Calculated properties

At the rev-vdW-DF2 level, magnesium zirconium trioxide in P4mm (remark: doubtful) shows a hole effective mass m_h* harmonically averaged over directions of 1.574 m₀.